Ni3Si/Si(100), with segregated Pt was studied in DFT-r2SCAN, where its interface energy equals 0.40 J/m².
Within DFT-r2SCAN, Os/CdSe(0001) is found to have an interface energy of 1.70 J/m².